We ran optB88-vdW on cubic CuAl2 (Fm-3m) (at 20 GPa) and found that its density of states within about 0.2 eV of the Fermi level is 0.264 states/eV per atom and its mean Fermi velocity is 11.53 10⁵ m/s.